When CaC2-type CaO2 is calculated with GW (G0W0 from PBE), the calculated band gap is 5.54 eV. We ran hybrid DFT (HSE06) on rhombohedral ordered Sn0.5Ge0.5Se (R-3m, no. 166) ((0001) plane strained biaxially by -1.2%) and found that its calculated band gap is 0.00 eV. When vacancy-ordered double perovskite Cs2PdI6 (+2% axial strain in the [110] direction) is calculated with WC, the calculated band gap is 0.00 eV. We ran LAK on RuBiO3 (Pm-3m) and found that its calculated band gap is 0.00 eV. We ran GW (G0W0 from PBEsol) on trigonal ordered WS1.5Te0.5 (P3m1, no. 156) and found that its calculated band gap is 0.94 eV. We ran DFT (r2SCAN) on 4H-SiC (initialized in the P63mc phase) and found that its calculated band gap is 2.61 eV. Measurements on it find a band gap of 3.23 eV (4H, approximate). When Li5NCl2 (R-3m) (+0.75% uniaxial strain along [1-100]) is calculated with DFT (r2SCAN), the calculated band gap is 2.56 eV. We ran WC on Be4SeS3 (P-43m) and found that its calculated band gap is 2.51 eV. We ran DFT (PBE) on rhombohedral ordered CdS0.75Se0.25 (R-3m, no. 166) (1.5 GPa) and found that its calculated band gap is 0.00 eV. When cubic BaTiO3 is calculated with GW (G0W0 from PBE), the calculated band gap is 3.03 eV. In the lab, it shows a band gap of 3.41 eV (thermal gap from high-temperature equilibrium conductivity (above 600 C), conductivity minimum vs PO2). When cubic Pt2CuZn (Fm-3m, no. 225) is calculated with DFT (LDA), the calculated band gap is 0.00 eV. We ran WC on a free-standing 2D crystal of GeBiSbTe4 and found that its calculated band gap is 0.35 eV.